First-principles data

Compound & Space group & Functional & Highest polar longitudinal optical phonon frequency [cm^-1] \\
\hline
CuFeAlO4 & P21 & r²SCAN+U and HSE06 & 791 \\